initially bare TiN(100) slab with O in place of N at 2.8 per nm², recoil ejection of TiO from the surface, E_kick = 11.07 eV away from the surface along its normal, on TiO as a whole incl. bridging ligands, single run, 3 Ti-N, 1 Ti-O and 4 O-Ti anchoring bonds, Ti 0.22 Å below the topmost atom, 0.71 nm² cell, 0 K | r²SCAN molecular dynamics | kinetic energy of the TiO along the normal (at 103.59 fs) 1.32 eV | kinetic energy of the TiO along the normal (at 128.36 fs) 1.10 eV